At the rMS-RPBEl level, neutral antisite Zr on the Hf sublattice in HfZrMnFe (F-43m, No. 216) (32-atom supercell, referenced to the pure elements) (remark: doubtful: it includes the strain energy of another functional's geometry) shows a formation energy of 0.26 eV.
According to optB88-vdW, a neutral Li interstitial in Ge8SSe6Te (P1) (32-atom cell, from the pure elements) (remark: doubtful: it includes the strain energy of another functional's geometry) has a formation energy of 0.47 eV.
At the vdW-DF-cx level, a neutral Te vacancy in Nb2Se3Te (P-6m2) (36-atom cell, from the pure elements) (remark: doubtful: it includes the strain energy of another functional's geometry) shows a formation energy of 1.21 eV.
According to DFT (r2SCAN), a neutral missing N atom (next to 1 Ga and 3 In) in In4GaAlN6 (P3, No. 143) (36-atom supercell, referenced to the pure elements) has a formation energy of 1.93 eV.
According to DFT (PBEsol), a neutral missing P atom (site 3 of 4) in In3Al3P4Sb2 (P1, No. 1) (48-atom supercell, referenced to the pure elements) (remark: doubtful) has a formation energy of 2.68 eV.
According to DFT (r2SCAN), a neutral missing Sb atom (site 1 of 2) in ScSb (P63/mmc, No. 194) (Sb-rich limit, 32-atom supercell) has a formation energy of 3.50 eV.
At the DFT (r2SCAN) level, neutral antisite W on the Cr sublattice in W5CrN6 (P3m1, No. 156) (48-atom supercell, referenced to the pure elements) shows a formation energy of 1.86 eV.
At the MACE-MPA-0 (machine-learned potential) level, a neutral Ag vacancy (next to 3 P) in Eu2Ag2PAs (P-6m2) (24-atom cell, from the pure elements) shows a formation energy of 0.13 eV.
At the MACE-MPA-0 (machine-learned potential) level, a neutral missing Ni atom (site 3 of 3) in Ni8In2Bi (P4/mmm, No. 123) (44-atom supercell, referenced to the pure elements) shows a formation energy of 0.37 eV.
At the DFT (PBEsol) level, a neutral La vacancy in SrLaAgSe3 (C2/m) (36-atom cell, from the pure elements) shows a formation energy of 7.00 eV.
According to DFT-LDA, neutral antisite Te on the S sublattice (site 2 of 2) in Mo4S2Se3Te3 (P1, No. 1) (24-atom supercell, referenced to the pure elements) (remark: doubtful: it includes the strain energy of another functional's geometry) has a formation energy of 1.15 eV.
At the DFT (r2SCAN) level, a neutral missing Ba atom in BaPd4B (Pnma, No. 62) (24-atom supercell, referenced to the pure elements) shows a formation energy of 3.54 eV.
At the DFT (PBEsol) level, a neutral Cu vacancy (site 1 of 4) in RhPt2Cu8 (C2/m) (33-atom cell, from the pure elements) shows a formation energy of 1.47 eV.
At the vdW-DF-C09 level, a neutral missing Rh atom (site 5 of 5) in CrFeRh14 (P4/mmm, No. 123) (32-atom supercell, referenced to the pure elements) (remark: doubtful: it includes the strain energy of another functional's geometry) shows a formation energy of 2.57 eV.
At the MACE-MPA-0 (machine-learned potential) level, neutral antisite Ni on the Al sublattice (site 3 of 3) in Ni4AuAl3 (P4/mmm, No. 123) (32-atom supercell, referenced to the pure elements) shows a formation energy of 1.34 eV.
At the hybrid DFT (HSE06) level, a neutral Sc self-interstitial in Ba3Sc2WO9 (P-3m1, No. 164) (30-atom supercell, referenced to the pure elements) (remark: doubtful: it includes the strain energy of another functional's geometry) shows a formation energy of 3.43 eV.
At the r2SCAN+D3(BJ) level, a neutral missing Te atom (site 8 of 8) in Ti2Pd3Te8Se2 (P3m1, No. 156) (45-atom supercell, referenced to the pure elements) shows a formation energy of 1.76 eV.
According to SOGGA11, a neutral missing Zr atom (17-fold site) in Zr5Sn3C (P63/mcm, No. 193) (36-atom supercell, referenced to the pure elements) (remark: doubtful: it includes the strain energy of another functional's geometry) has a formation energy of 3.88 eV.
According to PET-OMat-S (machine-learned potential), a neutral missing Cu atom in Ir3Cu (C2/m, No. 12) (Ir-rich limit, 36-atom supercell) has a formation energy of 1.54 eV.
According to DFT (r2SCAN), neutral antisite Zn on the vanadium sublattice in Hf2VZn (P4/mmm, No. 123) (32-atom supercell, referenced to the pure elements) (remark: doubtful: the cells may be in different spin or electronic states, so their differences needn't come from the stated change) has a formation energy of -3.09 eV.
According to DFT (PBEsol), a neutral Zr vacancy in ZrAsS (C2/m) (30-atom cell, from the pure elements) has a formation energy of 6.08 eV.
According to DFT (r2SCAN), a neutral missing N atom (site 3 of 3) in In2NP (P3m1, No. 156) (36-atom supercell, referenced to the pure elements) has a formation energy of 0.69 eV.
According to rev-vdW-DF2, a neutral missing Al atom in In2GaAlSb4 (P-4m2, No. 115) (32-atom supercell, referenced to the pure elements) (remark: doubtful: it includes the strain energy of another functional's geometry) has a formation energy of 1.60 eV.
At the PET-OMAD-S (machine-learned potential) level, a neutral missing Mg atom (14-fold site) in Mg3AgIn (Pm-3m, No. 221) (30-atom supercell, referenced to the pure elements) shows a formation energy of 0.15 eV.